{"formula": "α-cristobalite SiO2(101) with 4.9 single silanols per nm²", "case": "O atom (in a molecule with no bond to the surface; bonded to C; accepting 2 H bonds from O) of intact adsorbed CF3COOH, coverage 0.61 per nm²", "xc": "r²SCAN ΔSCF on r²SCAN+rVV10 geometries", "remark": "its lab check passed, but had no case like this", "core-level O 1s binding energy (from the vacuum level of the adsorbate-free surface, calibrated to one measured line) [eV]": 538.90, "core-level O 1s binding-energy shift (relative to the substrate's own line) [eV]": 0.93, "initial-state part of the O 1s shift (relative to the substrate's own line) [eV]": 0.78, "final-state (screening) part of the O 1s shift (relative to the substrate's own line) [eV]": 0.15}